First-principles data

Compound & Symmetry & Case & Theory & Result \\
\hline
WO2 & P63/mmc & temperature: 300 & r2SCAN+D4 & lattice thermal conductivity along [001] at room temperature obtained by solving the BTE with r2SCAN force constants 2.68 W m-1 K-1; Δκ$_{L}$/κ$_{L}$ from natural to isotopically pure composition (r2SCAN+vdW, 300 K) 6.6 % \\
aluminium monoxycarbide (Al$_{2}$CO) & I$\bar{4}$2d & temperature: 300 & DFT (r2SCAN) & lattice thermal conductivity along [001] at room temperature obtained by solving the BTE with r2SCAN force constants 46.08 W m-1 K-1 \\
LiAl$_{2}$PS$_{2}$ & I$\bar{4}$m2 & temperature: 300 & DFT (r2SCAN) & lattice thermal conductivity along [001] at room temperature obtained by solving the BTE with r2SCAN force constants 15.65 W m-1 K-1 \\
YAlF$_{6}$ & R$\bar{3}$ & temperature: 300, grain: 20 & DFT (r2SCAN) & lattice thermal conductivity along [001] at room temperature obtained by solving the BTE with r2SCAN force constants 2.45 W m-1 K-1 \\